{"compound": "CaCo2GeAs", "space_group": "#107", "method": "r²SCAN", "volume [Å³ per atom]": 16.1}
{"compound": "BaCaCuGeSi2", "space_group": "#69", "method": "r²SCAN", "volume [Å³ per atom]": 23.4}
{"compound": "CoCrF5", "space_group": "#71", "method": "r2SCAN+U", "volume [Å³ per atom]": 12.7}
{"compound": "Ti2V2Ir", "space_group": "#139", "method": "r²SCAN", "volume [Å³ per atom]": 14.6}
{"compound": "ScZn2In", "space_group": "#40", "method": "r²SCAN", "volume [Å³ per atom]": 18.4}
{"compound": "Y5InGe2", "space_group": "#140", "method": "r²SCAN", "volume [Å³ per atom]": 26.7}
{"compound": "BaAg2RhCl8", "space_group": "#2", "method": "r2SCAN+rVV10", "volume [Å³ per atom]": 24.3}
{"compound": "C8H6ClFO3", "space_group": "#4", "method": "r2SCAN+rVV10", "volume [Å³ per atom]": 10.6}